Relaxed structures from a DFT study of a Si dangling bond (backed by three Si, a model of the Pb1 centre) near the interface of SiO2 on Si(001)

They can include metastable forms and reference structures, such as a clean host or a free molecule. Learned potentials proposed many of the starting structures, and made any amorphous part.

A reaction's end (H6O86Si166, charge -1, net moment 1 μB), relaxed in r2SCAN:
258
Lattice="12.1738 0 0 0 12.1738 0 -0.3008 0.1299 29.8115" pbc="T T T"
O 0.962 8.303 0.003
O 5.984 6.088 0.111
Si 9.305 11.218 0.127
O 3.889 1.305 0.29
Si 7.029 10.497 0.282
Si 2.453 8.929 0.413
O 10.394 10.051 0.46
Si 2.313 0.913 0.569
Si 5.376 1.933 0.644
Si 4.504 5.558 0.648
Si 11.721 7.665 0.643
Si 11.911 3.903 0.728
Si 7.462 6.67 0.692
Si 9.551 3.275 0.888
O 9.936 0.261 1.021
Si 6.551 0.149 1.609
Si 2.228 10.955 1.685
Si 3.525 7.339 1.836
Si 1.147 2.442 1.943
Si 7.186 8.709 1.868
Si 10.854 9.41 1.915
Si 8.427 4.985 2.026
Si 12.104 5.857 1.993
Si 4.856 3.72 2.055
Si 9.714 1.375 2.197
H 5.157 11.887 2.427
Si 5.351 8.035 3.211
Si 0.444 10.396 3.168
Si 2.942 3.15 3.302
Si 1.765 6.638 3.265
Si 8.994 9.079 3.318
Si 3.863 11.464 3.341
Si 7.864 0.713 3.424
Si 11.613 1.787 3.441
Si 6.658 4.299 3.404
Si 10.25 5.553 3.396
Si 1.107 8.542 4.548
Si 3.493 1.244 4.61
Si 5.993 6.195 4.629
Si 10.878 3.671 4.693
Si 2.372 4.915 4.725
Si 4.721 9.75 4.676
Si 8.428 10.958 4.654
Si 12.111 12.109 4.727
Si 7.209 2.488 4.774
Si 9.645 7.349 4.76
Si 5.336 1.833 6.015
Si 0.52 4.301 6.05
Si 4.208 5.531 6.037
Si 11.51 7.962 6.028
Si 2.904 9.124 6.003
Si 6.583 10.376 6.008
Si 10.239 11.556 6.045
Si 1.743 0.614 6.05
Si 9.058 3.073 6.08
Si 7.796 6.736 6.059
Si 9.655 1.228 7.401
Si 1.115 2.459 7.397
Si 4.771 3.674 7.378
Si 8.421 4.904 7.416
Si 12.096 6.128 7.398
Si 3.546 7.33 7.403
Si 7.19 8.562 7.404
Si 10.868 9.757 7.418
Si 2.347 10.959 7.389
Si 5.975 12.195 7.381
Si 7.81 0.637 8.738
Si 2.948 3.076 8.745
Si 11.469 1.86 8.764
Si 6.591 4.269 8.76
Si 10.261 5.519 8.755
Si 1.738 6.707 8.771
Si 5.378 7.936 8.771
Si 9.029 9.145 8.771
Si 0.518 10.39 8.765
Si 4.161 11.57 8.753
Si -0.087 0.051 10.126
Si 3.551 1.243 10.097
Si 7.22 2.458 10.12
Si 10.878 3.693 10.123
Si 2.359 4.886 10.129
Si 5.976 6.09 10.137
Si 9.627 7.306 10.138
Si 1.113 8.544 10.101
Si 4.775 9.763 10.122
Si 8.424 10.995 10.106
Si 1.735 0.659 11.489
Si 5.381 1.843 11.453
Si 9.045 3.103 11.479
Si 0.554 4.267 11.487
Si 4.161 5.491 11.528
Si 7.805 6.676 11.513
Si 11.468 7.924 11.466
Si 2.938 9.135 11.45
Si 6.6 10.393 11.469
Si 10.247 11.622 11.464
Si 9.67 1.295 12.83
Si -0.044 6.098 12.82
Si 7.178 8.546 12.796
Si 10.822 9.764 12.78
Si 2.322 10.959 12.778
Si 5.985 12.221 12.835
Si 1.174 2.477 12.908
Si 4.798 3.635 12.859
Si 8.432 4.865 12.93
Si 3.522 7.345 12.863
Si 8.98 9.193 14.132
Si 0.49 10.323 14.104
Si 4.131 11.55 14.143
Si 7.819 0.745 14.169
Si 11.485 1.895 14.227
Si 10.346 5.509 14.199
Si 5.364 7.976 14.178
Si 3.042 3.007 14.298
Si 6.567 4.225 14.292
Si 1.727 6.694 14.262
Si 8.36 11.064 15.447
Si -0.109 12.149 15.438
Si 5.97 6.164 15.506
Si 9.713 7.399 15.453
Si 3.583 1.099 15.641
Si 10.917 3.709 15.649
Si 2.499 4.888 15.611
Si 1.043 8.544 15.574
Si 4.765 9.781 15.565
Si 7.146 2.392 15.758
Si 7.937 6.589 16.671
Si 10.269 11.435 16.738
Si 1.77 0.102 16.823
Si 2.822 9.353 16.835
Si 6.434 10.927 16.791
Si 8.884 3.552 16.899
Si 0.681 4.319 16.936
Si 11.243 8.462 16.904
Si 5.535 1.049 17.008
Si 4.298 5.573 17.031
O 8.285 5.062 17.156
O 10.719 9.954 17.281
O 2.313 10.82 17.346
O 0.399 5.78 17.602
H 4.788 4.353 17.743
H 10.021 0.148 17.906
O 7.841 7.619 17.936
O 1.267 0.769 18.223
O 1.045 3.358 18.211
O 3.061 8.425 18.183
O 6.886 10.162 18.189
O 9.233 3.098 18.439
O 11.347 7.843 18.415
Si 4.14 7.302 18.667
Si 11.716 6.341 18.849
Si 7.025 8.68 18.832
O 10.376 5.465 18.997
O 5.531 8.082 18.983
Si 1.592 2.1 19.063
Si 4.618 1.354 19.211
O 3.204 2.196 19.256
Si 9.673 4.146 19.604
O 4.342 12.028 19.811
O 3.713 6.717 20.148
O 5.637 2.143 20.2
O 0.434 6.314 20.176
O 7.832 8.826 20.223
O 8.402 4.638 20.443
O 0.799 1.986 20.471
O 10.767 3.415 20.504
H 2.149 11.01 20.593
O 6.072 5.729 20.797
O 8.023 1.503 21.098
H 2.432 7.944 21.085
O 8.7 11.171 21.128
Si 3.479 11.395 21.058
O 10.603 0.875 21.156
Si 11.546 2.203 21.201
Si 4.708 6.36 21.401
Si 6.563 2.045 21.523
Si 7.272 4.938 21.532
Si 8.129 9.715 21.543
Si 9.118 0.455 21.668
Si 0.557 6.94 21.658
O 1.74 8.033 21.75
O 4.232 10.106 21.68
O 11.342 7.662 22.036
O 6.726 3.535 22.135
O 3.362 0.357 22.209
O 5.069 7.705 22.207
O 4.01 5.243 22.332
O 6.739 9.818 22.348
O 9.232 9.065 22.506
O 5.878 1.079 22.639
O 0.792 5.678 22.643
Si 5.245 9.263 22.604
O 11.787 2.667 22.73
O 7.787 5.865 22.757
Si 4.353 1.136 23.216
O 3.913 2.685 23.176
O 9.976 4.591 23.191
Si 10.424 8.258 23.21
O 9.04 0.532 23.283
Si 3.884 4.231 23.593
Si 11 3.529 23.855
Si 8.969 5.678 23.851
O 9.763 7.06 24.085
Si 1.085 5.312 24.182
O 11.333 9.159 24.207
O 4.972 9.433 24.197
O 2.458 4.492 24.291
O 11.319 0.271 24.471
Si 9.858 0.947 24.61
O 4.269 0.445 24.682
O 10.09 2.542 24.746
O -0.094 4.343 24.742
O 5.052 4.513 24.683
O 1.163 6.676 25.025
O 1.717 12.01 24.964
O 4.824 7.053 25.127
O 8.402 5.155 25.256
Si 5.442 8.511 25.455
O 7.069 8.504 25.581
Si 0.242 12.173 25.616
Si 11.2 9.387 25.82
Si 3.109 12.279 25.766
O 9.091 0.462 25.916
Si 4.96 5.624 25.863
O 9.604 9.433 26.045
O -0.225 10.758 26.291
Si 1.135 7.386 26.477
O 2.276 8.531 26.496
O 0.345 1.321 26.588
O 11.877 8.142 26.623
Si 8.094 9.27 26.593
O 2.943 1.409 26.721
Si 7.768 5.077 26.736
O 3.321 11.009 26.734
O 3.682 5.266 26.763
O 6.293 5.739 26.753
O 7.489 10.759 26.774
O 4.825 8.97 26.882
O 7.5 3.539 27.12
Si 8.292 12.099 27.203
Si 3.335 9.484 27.269
Si 1.597 1.934 27.467
O 1.773 3.557 27.614
O 1.393 6.214 27.585
O 7.26 1.045 27.728
Si 2.491 5.018 27.817
O 8.74 5.85 27.775
O 8.214 8.444 27.968
Si 7.269 2.53 28.357
O 9.337 11.757 28.378
Si 8.743 7.145 28.792
O 2.997 9.38 28.847
O 1.35 1.216 28.896
O 5.835 2.696 29.119
H -0.149 4.29 29.137
O 8.515 2.811 29.344
O 3.172 5.169 29.277
O 10.279 7.394 29.318

A reaction's end (H6O86Si166, charge -1, net moment 1 μB), relaxed in r2SCAN:
258
Lattice="12.1738 0 0 0 12.1738 0 -0.3008 0.1299 29.8115" pbc="T T T"
O 5.979 6.095 0.095
Si 9.227 11.204 0.15
O 3.842 1.369 0.236
Si 2.455 8.962 0.401
Si 6.945 10.462 0.373
Si 5.206 2.182 0.538
O 10.346 10.077 0.492
Si 2.266 0.922 0.559
Si 4.483 5.623 0.636
Si 11.724 7.689 0.63
Si 11.877 3.901 0.726
Si 7.463 6.654 0.687
Si 9.514 3.274 0.903
O 9.799 0.292 0.998
H 6.131 1.113 1.205
Si 2.327 10.98 1.686
Si 3.516 7.38 1.836
Si 1.107 2.439 1.943
Si 7.198 8.659 1.902
Si 10.881 9.432 1.921
Si 8.419 4.987 2.039
Si 12.099 5.869 1.972
Si 4.801 3.824 2.091
Si 6.279 11.835 2.093
Si 9.64 1.372 2.212
Si 5.354 8.015 3.233
Si 0.506 10.41 3.156
Si 4.174 11.535 3.164
Si 2.911 3.134 3.314
Si 1.762 6.639 3.252
Si 9.027 9.071 3.336
Si 11.571 1.768 3.438
Si 6.663 4.285 3.415
Si 10.257 5.552 3.394
Si 7.838 0.663 3.501
Si 1.122 8.544 4.544
Si 3.563 1.219 4.562
Si 5.995 6.181 4.645
Si 10.88 3.667 4.688
Si 2.367 4.918 4.722
Si 4.756 9.781 4.652
Si 8.466 10.925 4.707
Si -0.043 12.102 4.721
Si 7.207 2.479 4.801
Si 9.661 7.338 4.769
Si 1.787 0.606 6.014
Si 5.337 1.832 6.035
Si 0.525 4.297 6.049
Si 4.205 5.525 6.042
Si 11.529 7.963 6.03
Si 2.925 9.143 5.988
Si 6.599 10.357 6.03
Si 9.07 3.071 6.086
Si 7.808 6.726 6.067
Si 10.282 11.542 6.071
Si 9.674 1.223 7.405
Si 1.15 2.448 7.37
Si 4.777 3.675 7.388
Si 8.435 4.898 7.426
Si -0.066 6.127 7.397
Si 3.568 7.344 7.388
Si 7.207 8.548 7.423
Si 10.895 9.743 7.439
Si 2.361 10.962 7.382
Si 5.991 12.188 7.389
Si 7.828 0.633 8.744
Si 11.5 1.853 8.749
Si 2.959 3.073 8.748
Si 6.604 4.266 8.766
Si 10.277 5.518 8.758
Si 1.756 6.717 8.757
Si 5.391 7.928 8.777
Si 9.047 9.137 8.784
Si 0.543 10.388 8.772
Si 4.174 11.569 8.754
Si -0.07 0.049 10.127
Si 3.564 1.241 10.104
Si 7.236 2.453 10.124
Si 10.902 3.688 10.115
Si 2.375 4.892 10.126
Si 5.99 6.085 10.146
Si 9.643 7.299 10.147
Si 1.132 8.542 10.107
Si 4.788 9.759 10.126
Si 8.439 10.991 10.111
Si 1.75 0.657 11.494
Si 5.394 1.84 11.458
Si 9.066 3.099 11.474
Si 0.569 4.271 11.486
Si 4.173 5.488 11.534
Si 7.818 6.673 11.519
Si 11.484 7.922 11.469
Si 2.955 9.131 11.46
Si 6.612 10.391 11.472
Si 10.263 11.621 11.465
Si 9.684 1.293 12.831
Si -0.029 6.099 12.823
Si 7.19 8.543 12.799
Si 10.836 9.763 12.781
Si 2.337 10.957 12.782
Si 6 12.219 12.839
Si 1.19 2.479 12.904
Si 4.811 3.632 12.86
Si 8.451 4.86 12.93
Si 3.539 7.341 12.87
Si 8.992 9.193 14.134
Si 0.503 10.322 14.105
Si 4.145 11.549 14.147
Si 7.834 0.743 14.173
Si 11.501 1.896 14.225
Si 10.361 5.509 14.202
Si 5.379 7.975 14.185
Si 3.055 3.006 14.3
Si 6.583 4.222 14.291
Si 1.741 6.692 14.267
Si -0.096 12.15 15.437
Si 5.986 6.159 15.508
Si 9.724 7.399 15.455
Si 8.373 11.062 15.451
Si 3.594 1.099 15.646
Si 10.931 3.708 15.648
Si 2.511 4.885 15.617
Si 1.055 8.544 15.575
Si 4.778 9.781 15.57
Si 7.159 2.389 15.76
Si 7.95 6.583 16.674
Si 10.282 11.435 16.738
Si 1.779 0.102 16.826
Si 2.833 9.356 16.836
Si 6.446 10.927 16.794
Si 8.9 3.549 16.897
Si 0.689 4.316 16.941
Si 11.254 8.464 16.903
Si 5.548 1.049 17.012
Si 4.312 5.57 17.032
O 8.303 5.059 17.166
O 10.736 9.957 17.286
O 2.325 10.822 17.354
O 0.407 5.777 17.611
H 4.805 4.357 17.754
H 10.034 0.148 17.907
O 7.849 7.613 17.941
O 1.267 0.766 18.226
O 1.044 3.356 18.221
O 3.069 8.427 18.184
O 6.896 10.158 18.193
O 9.254 3.092 18.436
O 11.353 7.843 18.416
Si 4.146 7.302 18.663
Si 7.032 8.675 18.831
Si 11.723 6.343 18.852
O 10.385 5.466 19.012
O 5.537 8.079 18.987
Si 1.589 2.095 19.067
Si 4.62 1.358 19.21
O 3.2 2.191 19.266
Si 9.677 4.142 19.603
O 4.353 12.03 19.815
O 3.711 6.718 20.143
O 5.63 2.153 20.206
O 0.44 6.328 20.182
O 7.836 8.819 20.226
O 8.394 4.63 20.429
O 0.791 1.979 20.476
O 10.759 3.414 20.522
H 2.151 11.011 20.576
O 6.064 5.722 20.793
Si 3.478 11.394 21.048
O 8.012 1.502 21.104
H 2.438 7.938 21.092
O 8.696 11.17 21.129
O 10.594 0.873 21.174
Si 11.541 2.199 21.209
Si 4.703 6.359 21.395
Si 6.556 2.052 21.527
Si 7.271 4.938 21.521
Si 8.125 9.714 21.541
Si 9.105 0.454 21.674
Si 0.558 6.946 21.665
O 4.223 10.102 21.676
O 1.762 8.014 21.775
O 11.354 7.694 22.038
O 6.728 3.541 22.142
O 3.353 0.35 22.206
O 5.071 7.702 22.203
O 3.999 5.248 22.331
O 6.733 9.821 22.343
O 9.224 9.07 22.515
O 5.865 1.091 22.646
Si 5.241 9.26 22.595
O 11.783 2.658 22.742
O 0.758 5.679 22.651
O 7.795 5.877 22.735
Si 4.335 1.142 23.209
O 3.886 2.688 23.165
O 9.971 4.585 23.191
Si 10.424 8.27 23.211
O 9.011 0.526 23.292
Si 3.865 4.234 23.586
Si 8.97 5.685 23.834
Si 10.989 3.521 23.86
O 9.774 7.059 24.077
Si 1.063 5.311 24.186
O 11.314 9.175 24.223
O 4.97 9.429 24.191
O 2.442 4.501 24.291
O 11.285 0.261 24.481
Si 9.827 0.945 24.617
O 4.244 0.46 24.681
O 10.069 2.538 24.749
O 5.032 4.502 24.683
O -0.107 4.334 24.752
O 1.135 6.674 25.032
O 1.69 12.015 24.967
O 4.818 7.044 25.121
O 8.385 5.174 25.237
Si 5.434 8.505 25.446
O 7.06 8.49 25.587
Si 0.215 12.178 25.619
Si 3.086 0.112 25.761
Si 11.179 9.398 25.834
O 9.059 0.468 25.931
Si 4.944 5.616 25.858
O 9.582 9.445 26.066
O -0.246 10.769 26.31
Si 1.115 7.393 26.479
O 2.26 8.535 26.485
O 0.316 1.338 26.577
O 11.86 8.151 26.633
Si 8.067 9.276 26.6
O 2.916 1.41 26.727
Si 7.765 5.095 26.718
O 3.311 11.012 26.721
O 3.665 5.269 26.761
O 6.276 5.721 26.756
O 7.435 10.759 26.765
O 4.813 8.968 26.869
O 7.532 3.547 27.101
Si 8.238 12.097 27.199
Si 3.325 9.485 27.252
Si 1.567 1.941 27.462
O 1.759 3.562 27.624
O 1.379 6.224 27.591
O 7.213 1.054 27.727
Si 2.474 5.027 27.816
O 8.733 5.884 27.75
O 8.18 8.472 27.992
Si 7.245 2.55 28.328
O 9.246 11.717 28.393
Si 8.736 7.163 28.789
O 2.999 9.381 28.831
O 1.303 1.215 28.886
O 5.776 2.747 29.038
H -0.194 4.259 29.126
O 3.167 5.176 29.274
O 10.272 7.425 29.307
O 8.433 2.814 29.378
O 0.664 8.463 29.803

A reaction's end (H6O86Si166, charge -1, net moment 1 μB), relaxed in r2SCAN:
258
Lattice="12.1738 0 0 0 12.1738 0 -0.3008 0.1299 29.8115" pbc="T T T"
O 5.978 6.071 0.093
Si 9.362 11.251 0.114
O 3.813 1.393 0.199
Si 2.463 8.95 0.408
Si 2.265 0.927 0.544
O 10.42 10.089 0.475
Si 4.49 5.556 0.642
Si 11.733 7.679 0.629
Si 7.118 10.571 0.631
Si 5.289 1.924 0.699
Si 11.911 3.908 0.733
Si 7.463 6.618 0.676
Si 9.561 3.287 0.889
O 9.887 0.313 1.002
Si 2.325 10.984 1.681
Si 3.522 7.343 1.826
Si 6.115 0.084 1.927
Si 7.206 8.592 1.931
Si 10.913 9.432 1.923
Si 1.122 2.437 1.952
Si 8.418 4.967 2.037
Si 12.107 5.87 1.979
Si 4.826 3.739 2.07
Si 9.665 1.4 2.214
Si 4.175 11.563 3.148
Si 5.329 8.012 3.241
Si 0.517 10.42 3.163
Si 2.924 3.142 3.317
Si 1.765 6.644 3.257
Si 9.043 9.095 3.329
Si 7.811 0.693 3.432
Si 11.583 1.788 3.449
Si 6.646 4.289 3.413
Si 10.254 5.556 3.386
Si 1.128 8.552 4.543
Si 3.549 1.223 4.567
Si 5.996 6.184 4.647
Si 4.756 9.807 4.633
Si 10.882 3.682 4.696
Si 2.368 4.921 4.723
Si 8.444 10.965 4.67
Si -0.045 12.114 4.723
Si 7.21 2.485 4.791
Si 9.655 7.346 4.76
Si 1.782 0.614 6.022
Si 5.337 1.836 6.026
Si 4.204 5.533 6.042
Si 11.525 7.976 6.021
Si 2.933 9.158 5.977
Si 6.598 10.371 6.016
Si 10.264 11.561 6.049
Si 9.069 3.077 6.082
Si 0.527 4.31 6.053
Si 7.805 6.738 6.064
Si 9.672 1.232 7.402
Si 1.147 2.458 7.374
Si 4.78 3.681 7.382
Si 8.433 4.907 7.418
Si -0.07 6.141 7.394
Si 3.571 7.358 7.379
Si 7.208 8.564 7.411
Si 10.882 9.759 7.422
Si 2.361 10.969 7.381
Si 5.992 12.198 7.382
Si 7.826 0.641 8.741
Si 2.961 3.081 8.745
Si 4.175 11.577 8.75
Si 11.497 1.862 8.75
Si 6.603 4.276 8.76
Si 10.274 5.525 8.754
Si 1.756 6.731 8.751
Si 5.392 7.94 8.77
Si 9.044 9.148 8.777
Si 0.535 10.397 8.761
Si -0.071 0.056 10.124
Si 3.565 1.249 10.101
Si 7.235 2.463 10.121
Si 10.9 3.698 10.114
Si 2.374 4.904 10.118
Si 5.99 6.096 10.14
Si 9.64 7.308 10.141
Si 1.126 8.553 10.1
Si 4.788 9.768 10.122
Si 8.439 11 10.109
Si 1.75 0.664 11.49
Si 5.395 1.848 11.455
Si 9.064 3.106 11.473
Si 0.57 4.28 11.479
Si 4.172 5.498 11.527
Si 7.817 6.68 11.515
Si 11.481 7.928 11.464
Si 2.952 9.141 11.452
Si 6.612 10.398 11.469
Si 10.263 11.628 11.463
Si 9.684 1.3 12.829
Si -0.031 6.105 12.819
Si 7.189 8.55 12.796
Si 10.835 9.768 12.778
Si 2.336 10.964 12.778
Si 6 12.226 12.836
Si 1.189 2.487 12.9
Si 4.809 3.641 12.855
Si 8.45 4.868 12.927
Si 3.535 7.349 12.863
Si 8.991 9.198 14.132
Si 0.502 10.326 14.103
Si 4.145 11.554 14.144
Si 7.834 0.748 14.173
Si 11.5 1.903 14.224
Si 10.36 5.515 14.201
Si 5.376 7.98 14.179
Si 3.054 3.011 14.298
Si 6.581 4.227 14.288
Si 1.739 6.698 14.264
Si 8.373 11.066 15.45
Si -0.097 12.154 15.432
Si 5.983 6.165 15.504
Si 9.724 7.405 15.453
Si 3.593 1.104 15.643
Si 10.928 3.713 15.648
Si 2.509 4.892 15.613
Si 1.054 8.548 15.573
Si 4.776 9.785 15.567
Si 7.158 2.393 15.759
Si 7.948 6.589 16.668
Si 10.282 11.441 16.735
Si 1.777 0.104 16.82
Si 2.832 9.36 16.835
Si 6.445 10.928 16.792
Si 8.896 3.555 16.898
Si 0.687 4.322 16.936
Si 11.254 8.471 16.902
Si 5.546 1.048 17.008
Si 4.31 5.574 17.029
O 8.299 5.065 17.164
O 10.737 9.964 17.288
O 2.324 10.825 17.354
O 0.406 5.781 17.612
H 4.803 4.361 17.751
H 10.035 0.154 17.903
O 7.845 7.617 17.936
O 1.262 0.769 18.22
O 1.044 3.361 18.215
O 3.068 8.431 18.186
O 6.892 10.16 18.194
O 9.246 3.102 18.441
O 11.355 7.849 18.415
Si 4.143 7.303 18.664
Si 11.719 6.348 18.85
Si 7.028 8.676 18.829
O 10.377 5.476 19.009
O 5.535 8.079 18.991
Si 1.587 2.099 19.059
Si 4.614 1.354 19.204
O 3.198 2.191 19.258
Si 9.675 4.153 19.605
O 4.344 12.028 19.815
O 3.711 6.719 20.146
O 5.621 2.148 20.204
O 0.43 6.327 20.185
O 7.833 8.813 20.225
O 8.401 4.639 20.446
O 0.792 1.985 20.469
O 10.763 3.425 20.519
H 2.14 11.013 20.582
O 6.066 5.72 20.805
O 10.594 0.877 21.147
O 8.003 1.478 21.08
H 2.41 7.96 21.102
O 8.719 11.15 21.132
Si 3.47 11.396 21.05
Si 11.541 2.203 21.198
Si 4.702 6.36 21.398
Si 6.553 2.036 21.518
Si 7.269 4.928 21.534
Si 8.123 9.703 21.542
Si 9.111 0.447 21.651
Si 0.544 6.936 21.67
O 4.211 10.102 21.682
O 1.73 8.025 21.782
O 6.732 3.521 22.138
O 11.326 7.65 22.059
O 3.348 0.352 22.209
O 5.069 7.704 22.208
O 4 5.247 22.334
O 6.726 9.83 22.334
O 9.201 9.039 22.527
O 5.867 1.075 22.64
O 0.774 5.666 22.649
Si 5.237 9.264 22.593
O 11.778 2.649 22.736
O 7.777 5.849 22.769
Si 4.34 1.136 23.21
O 3.902 2.685 23.172
O 9.966 4.572 23.207
Si 10.397 8.237 23.228
O 9.023 0.538 23.268
Si 3.874 4.232 23.588
Si 10.996 3.511 23.861
Si 8.954 5.653 23.864
O 9.745 7.037 24.11
Si 1.073 5.302 24.185
O 11.293 9.151 24.228
O 4.975 9.434 24.192
O 2.451 4.492 24.296
O 11.295 0.237 24.461
Si 9.844 0.933 24.594
O 4.248 0.451 24.682
O -0.098 4.325 24.749
O 5.042 4.51 24.683
O 10.091 2.521 24.759
O 1.141 6.667 25.031
O 1.697 11.991 24.962
O 4.802 7.052 25.122
O 8.383 5.113 25.266
Si 5.432 8.506 25.446
O 7.059 8.493 25.591
Si 0.221 12.16 25.607
Si 11.178 9.38 25.838
Si 3.088 12.275 25.759
O 9.059 0.438 25.892
Si 4.942 5.623 25.858
O 9.584 9.427 26.091
O -0.246 10.754 26.303
Si 1.118 7.378 26.481
O 2.261 8.524 26.497
O 0.316 1.322 26.559
O 11.863 8.136 26.637
Si 8.068 9.261 26.614
O 2.911 1.395 26.727
Si 7.743 5.074 26.744
O 6.277 5.754 26.746
O 3.316 11.003 26.725
O 3.669 5.261 26.763
O 7.448 10.748 26.807
O 4.819 8.969 26.876
O 7.441 3.551 27.174
Si 8.271 12.091 27.182
Si 3.325 9.478 27.257
Si 1.559 1.929 27.458
O 1.753 3.55 27.606
O 1.38 6.208 27.59
O 7.263 1.034 27.746
Si 2.475 5.009 27.814
O 8.729 5.87 27.757
O 8.162 8.462 28.011
Si 7.277 2.515 28.398
O 9.318 11.723 28.355
Si 8.736 7.149 28.793
O 3.021 9.382 28.842
O 1.27 1.21 28.88
H -0.162 4.272 29.133
O 5.884 2.609 29.233
H 6.036 10.491 29.193
O 8.556 2.8 29.334
O 3.162 5.157 29.273
O 10.269 7.428 29.31
O 0.67 8.457 29.799
